Simulation summary

Crystal, Space group, Functional, Remark, Result
Cs2CaMgAs2, P-4m2, r2SCAN meta-GGA, doubtful, harmonic average of the effective mass of holes over crystal directions 1.903 m₀
PbGe4SiN8, "R3m, rhombohedral", DFT (PBEsol), doubtful, harmonic average of the effective mass of holes over crystal directions 0.727 m₀
Al4ZrTiO10, Amm2, BEEF-vdW, -, harmonic average of the effective mass of holes over crystal directions 1.115 m₀
Cd2Mg5O7, "R3m, rhombohedral", mTASK, -, harmonic average of the effective mass of holes over crystal directions 1.376 m₀
Mg4SSeTe2, "Cm, monoclinic", r2SCAN meta-GGA, doubtful, harmonic average of the effective mass of holes over crystal directions 0.485 m₀
Li3AgI4, I-42m, DFT (PBEsol), -, harmonic average of the effective mass of holes over crystal directions 0.805 m₀; isotropic shear modulus μ (Hill approximation) 5.01 GPa; VRH Young's modulus 13.78 GPa; elastic stiffness coefficient c11 22.39 GPa; elastic stiffness coefficient c12 16.49 GPa
CaZnHgF6, "Imm2, orthorhombic", r²SCAN+D4, doubtful, harmonic average of the effective mass of holes over crystal directions 4.814 m₀
Mg3Zn2O5, "R-3m, rhombohedral", DFT (PBEsol), -, harmonic average of the effective mass of holes over crystal directions 1.088 m₀; isotropic shear modulus μ (Hill approximation) 92.37 GPa; VRH Young's modulus 234.7 GPa; elastic stiffness coefficient c11 315.8 GPa; elastic stiffness coefficient c12 103.4 GPa